Simulation summary

CoSn in P6/mmm, #191 | r²SCAN | average linear CTE at 1000 K 11.9 ppm/°C | average linear CTE at 1300 K 12.0 ppm/°C
Ga₄GeS₇ in Pc, #7 | r²SCAN (remark: signs depend on the cell's orientation) | piezo constant e11 0.04 C/m² | piezo constant e12 0.04 C/m² | piezo constant e13 0.04 C/m² | piezo constant e15 0.09 C/m² | piezo constant e24 -0.02 C/m² | piezo constant e26 0.01 C/m²
CsTmZnSe3 in Cmcm, at 600 K | r2SCAN+rVV10 | third- to second-order force ratio F3/F2 in percent at classical thermal displacements 29 | four-phonon share of heat-carrying phonon scattering in per cent 22 | off-diagonal contribution to lattice thermal conductivity in percent 13
LaTiGe₃ in P6₃/mmc, #194 | r²SCAN | mean force-constant self-term for La 100 N/m | mean force-constant self-term for Ti 171 N/m | mean force-constant self-term for Ge 122 N/m